PW91 predicts that WSiC2 [P6_3mc] has an E_form of 0.26 eV per atom. PBE+D3(BJ) gives WS2 [P6_3/mmc] a C44 of 21.89 GPa and a Poisson's ratio ν_H in the Hill approximation of 0.200. revPBE+D3(BJ) gives a sheet of BiSbSe2Te (two layers, turned 180°, Se over Se) an adhesion energy between the two layers of 0.312 J/m². rev-vdW-DF2 predicts that a free-standing 2D crystal of TiSSe has a DOS near E_F (about ±0.2 eV) of 0.235 states/eV per atom.